DFT results

DFT-r2SCAN gives ZrPtCu<sub>4</sub> (space group F-43m) an ω<sub>p</sub> of 2.6 eV, an rms Fermi velocity of 0.41 ×10⁶ m/s, an ω<sub>log</sub> of 14 meV, a coupling-weighted RMS phonon energy of 17 meV, an Eliashberg function moment 2∫ω α²F(ω) dω of 38 meV² and a median phonon energy weighted by α²F(ω)/ω of 14 meV.

DFT-r2SCAN predicts that wolframite-type MgWO4 (space group P2/c) has an electron Fröhlich coupling constant of 3.70, a stabilisation energy of the electron polaron of 308 meV, a conduction-band polaron mass of 6.3 m0 and an average longitudinal optical (LO) phonon energy of 79 meV.

DFT-r2SCAN gives HfNi2Si2 (space group I4/mmm) a resistivity ρ at 300 K of 12.0 μΩ·cm.

DFT-r2SCAN predicts that HfNbO4 (space group I41md, tetragonal) has a mean atomic volume of 12.3 A^3/atom.

r²SCAN + SOC gives electrons in C12H2AgBr2N4 (space group P-1) (remark: The undoped crystal's own electrons and holes change the coefficient by 10 μV/K or more up to 10¹⁸ per cm³ at 300 K, up to 10²⁰ at 600 K and up to 10²⁰ at 900 K, and the second set's often at heavier doping and lower temperature too. Those values, of which some even have their sign reversed, hang on the gap, and on giving electrons and holes the same relaxation time. r2SCAN usually makes a gap too narrow. HSE06 gives these bands a gap of 0.55 eV) a thermoelectric power at room temperature and a carrier density of 1e+18 cm⁻³ of -484 uV/K, a thermoelectric power at room temperature and a carrier density of 1e+19 cm⁻³ of -418 uV/K, a thermoelectric power at room temperature and a carrier density of 1e+20 cm⁻³ of -227 uV/K and a thermoelectric power at room temperature and a carrier density of 1e+21 cm⁻³ of -46 uV/K.

r²SCAN+rVV10 and r²SCAN predicts that Mg<sub>4</sub>TeSe<sub>2</sub>S (space group P-4m2) (remark: signs depend on the cell's orientation) has a piezoelectric strain constant d15 of 9.9 pC/N and a piezoelectric strain constant d31 of 5.6 pC/N.

HSE06 + SOC gives electrons in YAl<sub>3</sub>C<sub>3</sub> (space group P6<sub>3</sub>/mmc) a maximum power factor divided by relaxation time at room temperature of 10 ×10¹⁰ W/(m K² s), a maximum power factor divided by relaxation time at 600 K of 29 ×10¹⁰ W/(m K² s) and a maximum power factor divided by relaxation time at 900 K of 53 ×10¹⁰ W/(m K² s).

r²SCAN + SOC gives electrons in Sm3AuO6 (space group P-1) a thermoelectric power at room temperature and a carrier density of 1e+18 cm⁻³ of -631 uV/K, a thermoelectric power at room temperature and a carrier density of 1e+19 cm⁻³ of -433 uV/K, a thermoelectric power at room temperature and a carrier density of 1e+20 cm⁻³ of -238 uV/K and a thermoelectric power at room temperature and a carrier density of 1e+21 cm⁻³ of -65 uV/K.

r²SCAN + SOC gives electrons in MgGaAlSe<sub>4</sub> (space group I-4) a maximum PF/τ at room temperature with a Seebeck coefficient of at least 100 μV/K in magnitude of 2.0 ×10¹⁰ W/(m K² s) and a maximum PF/τ at 600 K with a Seebeck coefficient of at least 100 μV/K in magnitude of 17 ×10¹⁰ W/(m K² s).

r²SCAN+rVV10 predicts that C4H8CuN2O6 (space group P21/c) (remark: without LO-TO splitting) has a highest-frequency Γ mode without LO–TO splitting of 3441 1/cm.

r²SCAN + SOC gives holes in MgPt3O6 (space group Cmmm) (remark: The undoped crystal's own electrons and holes change the coefficient by 10 μV/K or more up to 10¹⁹ per cm³ at 600 K and up to 10²⁰ at 900 K, and the second set's often at heavier doping and lower temperature too. Those values hang on the gap, and on giving electrons and holes the same relaxation time. r2SCAN usually makes a gap too narrow. HSE06 gives these bands a gap of 1.21 eV) a thermoelectric power at 600 K and a carrier density of 1e+18 cm⁻³ of 351 uV/K, a thermoelectric power at 600 K and a carrier density of 1e+19 cm⁻³ of 430 uV/K, a thermoelectric power at 600 K and a carrier density of 1e+20 cm⁻³ of 316 uV/K and a thermoelectric power at 600 K and a carrier density of 1e+21 cm⁻³ of 105 uV/K.

DFT-HSE06 gives rock-salt calcium selenide a high-frequency relative permittivity of 4.99, a RI of 2.23, a refractive index anisotropy (Δn) of 0.000, a sub-bandgap reflectance of 0.146 and an electronic contribution to the polarizability of 7.03 Å³ per formula unit. When CaSe (Fm-3m) is measured, the electronic permittivity is 5.04 (rock-salt) and the refractive index is 2.245 (at 656 nm).

r²SCAN+rVV10 gives CrSnSe3 (space group P21/m) (at 600 K) a v<sub>median</sub> of heat carriers along the axis of smallest κ of 1.4 km s⁻¹ and a κ-weighted median phonon lifetime for transport along the least conductive direction of 54 ps.

r²SCAN + SOC gives holes in Zn<sub>2</sub>SnGeAs<sub>4</sub> (space group I-4) (remark: The undoped crystal's own electrons and holes change the coefficient by 10 μV/K or more up to 10¹⁸ per cm³ at 600 K and up to 10¹⁹ at 900 K, and the second set's often at heavier doping and lower temperature too. Those values, of which some even have their sign reversed, hang on the gap, and on giving electrons and holes the same relaxation time. r2SCAN usually makes a gap too narrow. HSE06 gives these bands a gap of 0.82 eV) a thermoelectric power at 600 K and a carrier density of 1e+18 cm⁻³ of 428 uV/K, a thermoelectric power at 600 K and a carrier density of 1e+19 cm⁻³ of 356 uV/K, a thermoelectric power at 600 K and a carrier density of 1e+20 cm⁻³ of 184 uV/K and a thermoelectric power at 600 K and a carrier density of 1e+21 cm⁻³ of 75 uV/K.

DFT-r2SCAN predicts that Ce<sub>3</sub>BeCrS<sub>7</sub> (space group P6<sub>3</sub>) (temperature: 300 K) has a median free path of the heat carriers of 46 nm, a median v<sub>g</sub> (heat carriers) of 2.4 km s⁻¹ and a τ<sub>median</sub> of heat-conducting phonons of 18 ps.

r²SCAN+rVV10 gives SrCaSb (space group I4/mmm) (temperature: 600 K) a median free path of the heat carriers of 8.7 nm, a median v<sub>g</sub> (heat carriers) of 2.5 km s⁻¹ and a τ<sub>median</sub> of heat-conducting phonons of 4.2 ps.

r²SCAN+rVV10 gives BaSn<sub>3</sub>Te<sub>4</sub> (space group Cmmm) a theoretical E<sub>g</sub> of 0.44 eV.

DFT-r2SCAN predicts that Li<sub>2</sub>(BH<sub>4</sub>)(NH<sub>2</sub>) (space group R-3) has a static relative permittivity of 4.9.

HSE06 + SOC gives holes in Ni<sub>3</sub>Ga<sub>7</sub> (space group Im-3m) a thermoelectric power at 600 K and a carrier density of 1e+18 cm⁻³ of -2 uV/K, a thermoelectric power at 600 K and a carrier density of 1e+19 cm⁻³ of -2 uV/K, a thermoelectric power at 600 K and a carrier density of 1e+20 cm⁻³ of -2 uV/K and a thermoelectric power at 600 K and a carrier density of 1e+21 cm⁻³ of -4 uV/K.

DFT-r2SCAN gives Ir<sub>3</sub>Si (space group I4/mcm) a √⟨u_c²⟩ of Ir at 298 K of 0.060 Å, a root-mean-square displacement of iridium perpendicular to the c axis at 298 K of 0.053 Å, a √⟨u_c²⟩ of Si at 298 K of 0.057 Å and a root-mean-square displacement of silicon perpendicular to the c axis at 298 K of 0.084 Å.

r²SCAN + SOC gives holes in SrCu<sub>2</sub>SiSe<sub>4</sub> (space group I222) (remark: The undoped crystal's own electrons and holes change the coefficient by 10 μV/K or more up to 10¹⁸ per cm³ at 900 K, and the second set's often at heavier doping and lower temperature too. Those values hang on the gap, and on giving electrons and holes the same relaxation time. r2SCAN usually makes a gap too narrow. HSE06 gives these bands a gap of 1.31 eV) a thermoelectric power at 600 K and a carrier density of 1e+18 cm⁻³ of 480 uV/K, a thermoelectric power at 600 K and a carrier density of 1e+19 cm⁻³ of 288 uV/K and a thermoelectric power at 600 K and a carrier density of 1e+20 cm⁻³ of 119 uV/K.

DFT-r2SCAN gives Hf2TiNi2Rh2As4 (space group Pm) (at 600 K) (remark: metallic, and in good metals electrons carry most of the heat; the lattice part leaves out scattering by electrons, so may be too high) a κ<sub>L</sub> ∥ a (within one 100 nm grain) of 1.2 W/(m K), a phonon thermal conductivity in the b direction inside one 100 nm grain of 1.8 W/(m K) and a lattice thermal conductivity along the c axis within a single 100 nm grain of 1.6 W/(m K).

r²SCAN+rVV10 predicts that antifluorite rubidium telluride (space group Fm-3m) has a phonon free energy at 50 K of 10 meV per atom, a phonon free energy at 100 K of -2 meV per atom, a phonon free energy at 200 K of -41 meV per atom, a phonon free energy at 298 K of -92 meV per atom, a phonon free energy at 600 K of -294 meV per atom and a phonon free energy at 1000 K of -623 meV per atom.

DFT-r2SCAN predicts that C14 YMg2 (space group P63/mmc) has a critical temperature for superconductivity with Coulomb parameter μ* = 0.10 of 0.30 K and a critical temperature for superconductivity with Coulomb parameter μ* = 0.16 of 0.00 K.